orthorhombic MnPd2Pt2Zn3 (Pmmm)
functional: r2SCAN meta-GGA
ρ: 12.43 g/cc
mean nearest-neighbour (NN) spacing: 2.658 Å
lattice parameter a: 3.447 Å
b: 4.071 Å
cell length c: 8.133 Å
average distance between Pd and its 12 nearest neighbours: 2.737 Å

monoclinic FePd4Co3Pt (Cm)
functional: DFT (PBEsol)
ρ: 12.00 g/cc
mean nearest-neighbour (NN) spacing: 2.577 Å
lattice parameter a: 8.306 Å
b: 3.776 Å
cell length c: 7.900 Å
angle between the a and c axes of the conventional cell: 107.5 deg

Ca3Bi3As2PSeS2 (P1)
functional: HSE06 hybrid DFT
ρ: 5.724 g/cc
mean nearest-neighbour (NN) spacing: 2.798 Å
lattice parameter a: 7.177 Å
b: 7.179 Å
cell length c: 7.366 Å
average distance between S and its 6 nearest neighbours: 2.960 Å

ZrHf3TaCo (Imm2)
functional: DFT (PBEsol)
ρ: 12.76 g/cc
mean nearest-neighbour (NN) spacing: 2.840 Å
lattice parameter a: 4.410 Å
b: 4.411 Å
cell length c: 23.18 Å
average distance between Hf and its 12 nearest neighbours: 3.012 Å

triclinic K7RbPd4S4Se4 (P1)
functional: r2SCAN meta-GGA
ρ: 3.927 g/cc
mean nearest-neighbour (NN) spacing: 2.766 Å
lattice parameter a: 8.186 Å
b: 8.197 Å
cell length c: 8.211 Å
average distance between Rb and its 11 nearest neighbours: 3.493 Å

tetragonal In2ScAg2Pd (I4/mmm)
functional: r2SCAN meta-GGA
ρ: 8.556 g/cc
mean nearest-neighbour (NN) spacing: 2.908 Å
lattice parameter a: 4.983 Å
cell length c: 18.66 Å
average distance between Pd and its 8 nearest neighbours: 2.914 Å
average distance between Ag and its 8 nearest neighbours: 2.944 Å

triclinic ordered V2Al2.5Ga0.5 (P-1)
functional: r2SCAN meta-GGA
ρ: 4.737 g/cc
mean nearest-neighbour (NN) spacing: 2.600 Å
lattice parameter a: 4.884 Å
b: 4.921 Å
cell length c: 6.765 Å
average distance between Al and its 12 nearest neighbours: 2.759 Å

tetragonal Co4AlSi3Ge4 (I-42m)
functional: r2SCAN meta-GGA
ρ: 6.440 g/cc
mean nearest-neighbour (NN) spacing: 2.341 Å
lattice parameter a: 5.459 Å
cell length c: 11.03 Å
average distance between Si and its 4 nearest neighbours: 2.328 Å
average distance between Al and its 4 nearest neighbours: 2.409 Å

AgCdGaSe3 (Cc)
functional: HSE06 hybrid DFT
ρ: 5.517 g/cc
mean nearest-neighbour (NN) spacing: 2.481 Å
lattice parameter a: 7.378 Å
b: 12.58 Å
cell length c: 7.378 Å
angle between the a and c axes of the conventional cell: 112.1 deg

NiPt7Al4 (Pm)
functional: r2SCAN meta-GGA
ρ: 14.91 g/cc
mean nearest-neighbour (NN) spacing: 2.533 Å
lattice parameter a: 5.343 Å
b: 4.047 Å
cell length c: 7.892 Å
angle between the a and c axes of the conventional cell: 90.25 deg

monoclinic K4BiSb3S4Se4 (Cm)
functional: DFT (PBEsol)
ρ: 4.479 g/cc
mean nearest-neighbour (NN) spacing: 2.882 Å
lattice parameter a: 14.20 Å
b: 8.198 Å
cell length c: 8.857 Å
angle between the a and c axes of the conventional cell: 122.3 deg

triclinic InGa3Al2N3AsP2 (P1)
functional: r2SCAN meta-GGA
ρ: 4.702 g/cc
mean nearest-neighbour (NN) spacing: 2.096 Å
lattice parameter a: 6.157 Å
b: 6.159 Å
cell length c: 6.948 Å
average nearest-neighbor distance for gallium atoms: 2.040 Å

cubic ordered Mn3Si0.25Ge0.75 (Pm-3m)
functional: r2SCAN meta-GGA
remark: doubtful: the cells may be in different spin or electronic states, so their differences needn't come from the stated change
ρ: 7.392 g/cc
mean nearest-neighbour (NN) spacing: 2.533 Å
lattice parameter a: 5.880 Å
average distance between Ge and its 8 nearest neighbours: 2.556 Å
average distance between Si and its 8 nearest neighbours: 2.519 Å

Cs3RbCa2H8 (Amm2)
functional: HSE06 hybrid DFT
ρ: 2.944 g/cc
mean nearest-neighbour (NN) spacing: 2.531 Å
lattice parameter a: 6.481 Å
b: 6.478 Å
cell length c: 15.38 Å
average distance between Cs and its 9 nearest neighbours: 3.229 Å

orthorhombic La4Pt2Pd2As3P (Imm2)
functional: r2SCAN meta-GGA
ρ: 8.826 g/cc
mean nearest-neighbour (NN) spacing: 2.721 Å
lattice parameter a: 4.354 Å
b: 16.18 Å
cell length c: 7.553 Å
average distance between P and its 3 nearest neighbours: 2.460 Å

monoclinic ordered Zr0.5Ti0.5O2 (Cm)
functional: HSE06 hybrid DFT
ρ: 4.236 g/cc
mean nearest-neighbour (NN) spacing: 1.904 Å
lattice parameter a: 12.69 Å
b: 3.857 Å
cell length c: 6.795 Å
angle between the a and c axes of the conventional cell: 106.8 deg
experimental value: Zr0.5Ti0.5O2 (orthorhombic, Pbcn): density 5.15 g/cm³ (theoretical density from unit cell)